[DD-RSH-CAM] fluorite CaF₂, Ba_Ca (remark: this charge state isn't settled): d_min(Ba–F), q = -3 = 2.61 Å, displacement of Ba from the lattice site in charge state -3 = 0.11 Å